Compound	Symmetry	Case	Method	Result
ordered Sn0.25Ge0.75S0.5Se0.5	R3m, no. 160	(0001) plane strained biaxially by -1.5%, remaining dimensions unchanged	PET-OMat-S (machine-learned potential)	energy relative to the unstrained cell 3.346 meV/atom; mean in-plane stress, positive in tension -1.553 GPa
o-HfO2	Pca21, no. 29	under uniaxial strain of -0.5% in the [100] direction	optPBE-vdW	energy relative to the unstrained cell 0.300 meV/atom; uniaxial stress, positive in tension -1.521 GPa